First-principles data

With DFT (PBEsol), we obtain for a Nb$_{8}$V$_{2}$Mo(1 0 0) slab [#12] (t$_{film}$ = 22.6 Å) a work function φ of 4.0 eV.
Calculations on Mg$_{4}$Au$_{3}$Ga [#123] with DFT (PBEsol) yield a lowest optical-branch frequency at the BZ center (negative for an imaginary mode) of 47.18 cm⁻¹.